tetragonal Sc$_2$CuAgS$_4$ in I$\bar{4}$2m | PBEsol | density: 3.745 g/cm³ | mean distance to the nearest neighbour: 2.349 Å | lattice constant a: 5.711 Å | lattice constant c: 10.59 Å | mean distance from the Sc site to its 4 nearest neighbours: 2.439 Å
VPd3 in Fmmm | PBEsol+DMFT | largest lasting moment of a d shell in the paramagnet: 1.081 μB | largest instantaneous moment of a d shell: 2.212 μB | mass enhancement of the quasiparticles: 1.842